Simulation summary

Calculations on Mn₃Te₄ (R-3m) with rVV10 yield a formation energy per atom of -0.03 eV per atom.
With rev-vdW-DF2, we obtain for RbK2NaBr4 (P2/m) an electron effective mass of 0.36 m₀.
With DFT-PBEsol, we obtain for HfNa₂BrI₅ (I4mm) (remark: doubtful) a hole effective mass (harmonic mean over directions) of 0.900 m₀.
With HSE06+BSE, we obtain for Cd₂YSbO₆ (R3) a refractive index at 589 nm including excitonic effects of 2.083.
With GFN1-xTB (tight binding), we obtain for Al₃GaSbAs₃ (P3m1) a V/N of 23.2 Å^3/atom.
With hybrid DFT (HSE06), we obtain for KNaLiVS4 (I-4) (on the lattice of KNaLiVSe4) a calculated direct band gap of 2.390 eV.
Calculations on CsCl-type AlSc with DFT-PBEsol yield a N(E) within ~0.4 eV of EF of 0.508 states/eV per atom, a Hill-averaged shear modulus GH of 45.03 GPa, a modulus of elasticity (Hill average) of 114.2 GPa, a single-crystal elastic constant C11 of 99.42 GPa, a single-crystal elastic constant C12 of 73.26 GPa and a single-crystal elastic constant C44 of 96.13 GPa.
Calculations on La₂MgSiO₆ (I4/m) (under biaxial strain of -2.4% in the (001) plane) with DFT-PBEsol yield a calculated energy gap of 3.02 eV.